A F(i) center in Hf2TaC3 in #62 was studied in r²SCAN (remark: with one C atom pushed out of its site), where its V(host + one F atom) − V(host) equals 14.4 Å^3.

Within r²SCAN, a F(i) center in copper manganese arsenide in #62 is found to have a V(host + one F atom) − V(host) of 18.4 Å^3 and a M_tot(host cell + one F atom) − M_tot(host cell) of 0.00 Bohr magnetons.

Within r²SCAN, interstitial F in HfNb3C4 in Pm-3m (remark: with one C atom pushed out of its site) is found to have a V(host + one F atom) − V(host) of 14.6 Å^3.

Interstitial F in La2Co in C2/m was studied in r²SCAN+rVV10, where its V(host + one F atom) − V(host) equals -1.2 Å^3 and its M_tot(host cell + one F atom) − M_tot(host cell) equals 0.00 Bohr magnetons.

Interstitial F in alpha-NiS in P63/mmc was studied in r²SCAN, where its V(host + one F atom) − V(host) equals 126.0 Å^3 and its M_tot(host cell + one F atom) − M_tot(host cell) equals 2.99 Bohr magnetons.

A F(i) center in B2 MnNi was studied in r²SCAN, where its V(host + one F atom) − V(host) equals 14.5 Å^3 and its M_tot(host cell + one F atom) − M_tot(host cell) equals -0.50 Bohr magnetons.

Within r²SCAN, a F(i) center in ilmenite LN is found to have a V(host + one F atom) − V(host) of 7.7 Å^3 and a M_tot(host cell + one F atom) − M_tot(host cell) of 1 Bohr magnetons.